Calculated properties

| crystal | space group | system | functional | remark | result |
|---|---|---|---|---|---|
| ZrHfO4 | P2_1, No. 4 | Si on the Hf site (SiHf), an ordered alloy | r²SCAN | - | Si–O nearest-neighbour bond length for charge 0 1.76 Å; distance of the Si atom from the lattice site, charge 0 0.28 Å; Si–O nearest-neighbour bond length for charge -1 1.69 Å; distance of the Si atom from the lattice site, charge -1 0.57 Å; Si–O nearest-neighbour bond length for charge -2 1.76 Å; distance of the Si atom from the lattice site, charge -2 0.50 Å |
| anatase TiO2 | I41/amd | interstitial Si | HSE | - | Si–O nearest-neighbour bond length for charge +4 1.67 Å |
| tetragonal ZrO2 | - | interstitial Si atom (Si_i) | DD-RSH-CAM | the guest may have taken a host atom's site | Si–O nearest-neighbour bond length for charge 0 1.66 Å |
| alpha-Ga2O3 | R-3c | Si on O's site | DD-RSH-CAM | this charge state isn't settled | Si–O nearest-neighbour bond length for charge 0 1.77 Å; distance of the Si atom from the lattice site, charge 0 0.90 Å; Si–Ga nearest-neighbour bond length for charge -2 2.18 Å; distance of the Si atom from the lattice site, charge -2 0.04 Å |
| cuprite (Cu2O) | - | interstitial Si atom (Si_i) | DD-RSH-CAM | this charge state isn't settled | Si–O nearest-neighbour bond length for charge +1 1.66 Å; Si–O nearest-neighbour bond length for charge -1 1.66 Å |
| α-TeO2 | - | Si on the Te site (SiTe) | DD-RSH-CAM | - | Si–O nearest-neighbour bond length for charge 0 1.60 Å; distance of the Si atom from the lattice site, charge 0 0.55 Å; Si–O nearest-neighbour bond length for charge -2 1.53 Å; distance of the Si atom from the lattice site, charge -2 0.53 Å |
| Al5Y3O12 garnet | - | Si on the Y site (SiY) | HSE | - | Si–O nearest-neighbour bond length for charge +1 1.71 Å; distance of the Si atom from the lattice site, charge +1 0.88 Å; Si–O nearest-neighbour bond length for charge -1 1.85 Å; distance of the Si atom from the lattice site, charge -1 0.65 Å |
| α-SnO | P4/nmm | Si on Sn's site | DD-RSH-CAM | this charge state isn't settled | Si–O nearest-neighbour bond length for charge +2 1.67 Å; distance of the Si atom from the lattice site, charge +2 1.25 Å; Si–O nearest-neighbour bond length for charge 0 1.71 Å; distance of the Si atom from the lattice site, charge 0 0.46 Å |
| GaInZnO4 | R3m, No. 160 | interstitial Si atom (Si_i) | r²SCAN | the guest may have taken a host atom's site; this charge state isn't settled | Si–O nearest-neighbour bond length for charge +4 1.63 Å; Si–O nearest-neighbour bond length for charge +3 1.65 Å |
| cubic Sc2O3 | - | interstitial Si atom (Si_i) | HSE | - | Si–O nearest-neighbour bond length for charge +4 1.61 Å; Si–O nearest-neighbour bond length for charge +2 1.69 Å; Si–O nearest-neighbour bond length for charge 0 1.69 Å; Si–O nearest-neighbour bond length for charge -2 1.70 Å |
| TiZrPb2O6 | R3m, No. 160 | Si on the O site (SiO), on the 9b site with 1 Ti + 1 Zr neighbours at a mean 2.05 Å | DD-RSH-CAM | - | Si–O nearest-neighbour bond length for charge +4 1.68 Å; distance of the Si atom from the lattice site, charge +4 1.99 Å; Si–O nearest-neighbour bond length for charge +2 1.66 Å; distance of the Si atom from the lattice site, charge +2 1.40 Å; Si–Ti nearest-neighbour bond length for charge -2 2.35 Å; distance of the Si atom from the lattice site, charge -2 0.25 Å |
| tetragonal rutile SnO2 | - | interstitial Si atom (Si_i) | HSE | this charge state isn't settled | Si–O nearest-neighbour bond length for charge +4 1.71 Å |